DFT results

[rev-vdW-DF2] (CH3)3CNH2 adsorbed on the (0001) surface of Ru precovered with 3.1 Me-amd per nm², 1.59 nm² cell, Me-amd: N,N'-dimethylacetamidinate: maximum C–C bond distance in the adsorbate = 1.54 Å, r(C–N) within the adsorbate = 1.48 Å
[rev-vdW-DF2] Ti(CH2)(CH3)Cp2 adsorbed on Si/Ti-terminated Ti5Si3(0001) (remark: a bond is so stretched that an adsorbate may be little more than its pieces; the program warned about an electronic state; an adsorbate's ring lies on the surface, and has nearly left its metal): maximum C–C bond distance in the adsorbate = 1.55 Å
[rev-vdW-DF2] Zr(CH3O)(MeCp)(CH3) adsorbed on Si-terminated ZrSi2(021) (axes c < a < b): maximum C–C bond distance in the adsorbate = 1.50 Å, r(Zr–O) within the adsorbate = 2.15 Å, r(C–O) within the adsorbate = 1.42 Å